{"formula": "potassium tetrafluoroaluminate", "sg": "P4/mbm", "xc": "DFT-HSE06", "computed bandgap energy [eV]": 9.66}